DFT results

Formula & Case & Functional & Remark & Bader effective charge of that N [e] \\
\hline
O-site N dopant in a-InGaZnO4 (270 K/ps quench) & defect of charge 0, N–Ga, N–In and N–In bonds 1.90, 2.16 and 2.21 Å long, respectively & r2SCAN & a learned potential made the glass & -1.12 \\